Computed values

| Crystal | Space group | Theory | Volume [Å³ per atom] |
|---|---|---|---|
| BaScHfSbS6 | Pc | HSEsol | 23.6 |